r2SCAN+D4 predicts that a (0001)-oriented surface of trigonal AlGeTe3 [P-31m, no. 162] has a specific surface energy of 0.11 J/m².
r2SCAN meta-GGA gives a (131)-oriented surface of orthorhombic Ho2Pt2Cd3 [Cmmm, no. 65] a specific surface energy of 0.96 J/m².
r2SCAN+rVV10 predicts that a (010)-oriented surface of orthorhombic TaNbB [Cmcm, no. 63] has a specific surface energy of 3.49 J/m².
r2SCAN+rVV10 gives a (102)-oriented surface of orthorhombic Cs2WO4 [Pnma, no. 62] a specific surface energy of 0.32 J/m².
r2SCAN meta-GGA gives a (001)-oriented surface of tetragonal Sc2BiO [P4/nmm, no. 129] a specific surface energy of 0.53 J/m².
r2SCAN meta-GGA gives the (001) surface of Cu13Al3 [Amm2] a specific surface energy of 1.68 J/m².
r2SCAN meta-GGA predicts that a (310)-oriented surface of tetragonal MgSb2 [I4122, no. 98] (remark: perhaps lowered by a distortion) has a specific surface energy of 0.50 J/m².
r2SCAN meta-GGA predicts that the (111) surface of HfZrO [P21/c] has a specific surface energy of 2.05 J/m².
r2SCAN+rVV10 gives a (210)-oriented surface of pyrite-type MgTe2 [Pa-3, no. 205] a specific surface energy of 0.54 J/m².
r2SCAN meta-GGA gives a (100)-oriented surface of half-Heusler ThNiSn (spin polarisation off) (remark: may be polar) a specific surface energy of 1.32 J/m².
r2SCAN meta-GGA gives a (110)-oriented surface of orthorhombic Gd2ZrO5 [Cmcm, no. 63] a specific surface energy of 0.80 J/m².
r2SCAN meta-GGA predicts that a (11-20)-oriented surface of trigonal Mn2Co3Al [P-3m1, no. 164] has a specific surface energy of 2.35 J/m².
r2SCAN+rVV10 predicts that a (001)-oriented surface of tetragonal In2BiP [I-42d, no. 122] has a specific surface energy of 0.69 J/m².
r2SCAN meta-GGA predicts that a (221)-oriented surface of cubic TiW3N4 [Pm-3m, no. 221] (remark: perhaps lowered by a distortion) has a specific surface energy of 0.42 J/m².
DFT (PBEsol) gives a (02-21)-oriented surface of rhombohedral VCo2Ni [R-3m, no. 166] a specific surface energy of 3.05 J/m².
r2SCAN+rVV10 gives a (331)-oriented surface of cubic TiV2O4 [Fd-3m, no. 227] a specific surface energy of 2.00 J/m².
r2SCAN meta-GGA predicts that the (10-11) surface of BaRu2O6 [P-31m] has a specific surface energy of 0.75 J/m².
r2SCAN+rVV10 predicts that the (110) surface of TlAg2GaSe4 [I-4] has a specific surface energy of 0.43 J/m².
r2SCAN+rVV10 predicts that a (110)-oriented surface of tetragonal Zn2TeSe [P-4m2, no. 115] has a specific surface energy of 0.59 J/m².
r2SCAN meta-GGA predicts that a (010)-oriented surface of MAB phase Mn2AlB2 [Cmmm, no. 65] has a specific surface energy of 1.92 J/m².
r2SCAN meta-GGA gives a (010)-oriented surface of orthorhombic Ba2Sc2O5 [Ima2, no. 46] a specific surface energy of 1.13 J/m².
r2SCAN meta-GGA predicts that a (10-10)-oriented surface of hexagonal Ni6ZnSb [P-6m2, no. 187] has a specific surface energy of 1.50 J/m².
r2SCAN meta-GGA predicts that a (113)-oriented surface of tetragonal Ni6GaAs [P4/mmm, no. 123] has a specific surface energy of 1.81 J/m².
r2SCAN meta-GGA gives a (21-30)-oriented surface of hexagonal CaNiZn [P-62m, no. 189] (spin polarisation off) a specific surface energy of 0.99 J/m².
r2SCAN meta-GGA predicts that a (11-26)-oriented surface of rhombohedral Th3AsN3 [R-3, no. 148] has a specific surface energy of 1.01 J/m².
r2SCAN meta-GGA gives a (110)-oriented surface of tetragonal MgZr2Ga2 [P4/mbm, no. 127] a specific surface energy of 1.91 J/m².
r2SCAN meta-GGA gives the (3-2-12) surface of GaAl7O12 [R-3] a specific surface energy of 1.92 J/m².
r2SCAN meta-GGA predicts that the (111) surface of BaTi2O5 [Cmcm] has a specific surface energy of 0.45 J/m².
r2SCAN meta-GGA gives the (100) surface of Sc6Co2H [P21/c] (no spin) a specific surface energy of 1.41 J/m².
r2SCAN meta-GGA predicts that the (01-11) surface of Ba3O2Cl [P-3m1] has a specific surface energy of 0.33 J/m².
r2SCAN+rVV10 gives a (102)-oriented surface of monoclinic PbSe3 [P21/m, no. 11] a specific surface energy of 0.25 J/m².
r2SCAN meta-GGA predicts that a (120)-oriented surface of orthorhombic ZnGa3ON3 [Pmn21, no. 31] has a specific surface energy of 1.68 J/m².